Simulation summary

At the PET-OMat-S (machine-learned potential) level, Pd₂Cu₂Ag₃ (space group Cm, monoclinic) shows an energy of formation of -0.03 eV/atom. At the HSE level, RbBe2F5 (space group C2) shows an energy of formation of -3.34 eV/atom. At the GGA-PBEsol level, ZnIn2SnSb4 (space group I-42m) shows an energy of formation of -0.04 eV/atom. At the r²SCAN level, Cs₄Ca₂Cl₄IBr₃ (space group Amm2, orthorhombic) shows an energy of formation of -2.39 eV/atom. At the GGA-PBEsol level, Mo₃RuGe₄ (space group R3, rhombohedral) shows an energy of formation of -0.21 eV/atom. According to r²SCAN, La₆Pt₄NiAuIn₆ (space group P-62m, hexagonal) has an energy of formation of -0.98 eV/atom. According to GGA-PBEsol, SnSe₃ (space group P2₁/m, monoclinic) has an energy of formation of -0.17 eV/atom. At the PET-OMAD-S (machine-learned potential) level, Ba3Ag2Zn4 (space group C2/m) shows an energy of formation of -0.19 eV/atom. At the r²SCAN+D3(BJ) level, SrPdZnSn₂ (space group P4/nmm, tetragonal) shows an energy of formation of -0.61 eV/atom. According to BEEF-vdW, Zr₂ZnAl (space group Amm2, orthorhombic) (remark: doubtful: it includes the strain energy of another functional's geometry) has an energy of formation of -0.33 eV/atom. According to GGA-PBEsol, Ra₂ZrO₄ (space group I4/mmm, tetragonal) has an energy of formation of -3.07 eV/atom. At the HSE level, LiTl2GaF6 (space group P-3m1) shows an energy of formation of -2.47 eV/atom. According to r²SCAN+rVV10, Mg₃ScNi₄ (space group P4/mmm, tetragonal) has an energy of formation of -0.17 eV/atom. At the HSE level, ordered Fe₃Ga₀.₅Al₀.₅ (space group P4/mmm, tetragonal) (remark: doubtful: it relaxed to a cell whose proportions differ from the given one's by over 8%) shows an energy of formation of -0.15 eV/atom. At the GGA-PBEsol level, HfAu2Al (space group P63/mmc) shows an energy of formation of -0.53 eV/atom. According to MACE-MPA-0 (machine-learned potential), Mg₂ZnBN₃ (space group I4/mmm, tetragonal) has an energy of formation of -0.58 eV/atom. At the r²SCAN level, Ir₂Ni₅Pt₇Ag₂ (space group I-42m, tetragonal) (remark: doubtful) shows an energy of formation of 0.04 eV/atom. At the DFT-LDA level, Sc₅GeS₅ (space group C2/m, monoclinic) (remark: doubtful: it includes the strain energy of another functional's geometry) shows an energy of formation of -1.97 eV/atom. According to WC, B₂Si₂Ge₂AsP (space group P-4, tetragonal) (remark: doubtful: it includes the strain energy of another functional's geometry) has an energy of formation of -0.03 eV/atom. According to MACE-MPA-0 (machine-learned potential), In₄BiSb₃S₈ (space group R-3m, rhombohedral) has an energy of formation of -0.30 eV/atom. As measured, TiSb (P63/mmc) has a formation enthalpy of -140.6 kJ/mol (combustion calorimetry). At the r²SCAN level, TiSb (space group P2₁3, cubic) shows an energy of formation of -0.54 eV/atom. According to GGA-PBEsol, Fe₆Co₃Pt₂Ni (space group P4mm, tetragonal) has an energy of formation of -0.05 eV/atom. At the r²SCAN+SOC level, Sc₄Te₄Se (space group C2/m, monoclinic) (remark: doubtful: it includes the strain energy of another functional's geometry) shows an energy of formation of -1.51 eV/atom. At the GGA-PBEsol level, Ta2NbAl2 (space group P4/mbm) shows an energy of formation of -0.19 eV/atom.